DFT results

We ran MS-PBEl on Cd substituting for Zn (site 2 of 2) in MgZn2O3 [P21/m] (1 in 8) (remark: doubtful: it includes the strain energy of another functional's geometry) and found that its substitution energy E_sub is 1.15 eV.
We ran rev-vdW-DF2 on the Br_Se defect (site 1 of 2) in WTa2Se2Te4 [P3m1] (substituted fraction x = 1/8) (remark: doubtful: it includes the strain energy of another functional's geometry) and found that its substitution energy E_sub is 0.88 eV.
When MgZnNa4Si2Se8 [Amm2] is calculated with GGA-PBEsol, the mass density is 3.400 g/cc, the mean distance to the closest neighbouring atom is 2.448 Å, the cell parameter a is 7.910 Å, the unit-cell parameter b is 7.902 Å, the lattice parameter c is 13.59 Å and the mean interatomic distance between magnesium and its 4 nearest neighbouring atoms is 2.587 Å.
We ran r2SCAN+D3(BJ) on a neutral C vacancy (next to 3 Nb and 3 Ti) in NbTi2C3 [P-3m1] (24-atom cell, from the pure elements) and found that its defect formation energy is 1.07 eV.